When an ordered monolayer of the carboxylic acid C3H6O2 (R-COOH → RCOO* + ½ H2, R = ethyl) on clean Mo(110) (3.58 molecules per nm², 1 per cell) is calculated with optB88-vdW on rev-vdW-DF2 geometries (remark: not checked against measurements; noisy by about 0.05 eV), the work function of the surface without the monolayer is 4.86 eV.
We ran optB88-vdW on rev-vdW-DF2 geometries on an ordered monolayer of the thiol C7H8S (R-SH → RS* + ½ H2, R = benzyl) on clean Cu(111) (5.21 molecules per nm², 2 per cell) (remark: not checked against measurements; noisy by about 0.05 eV) and found that its work function of the surface without the monolayer is 5.08 eV.